Calculated properties

Ra2ZnN2 (I4/mmm) by HSE06 => computed band gap 1.06 eV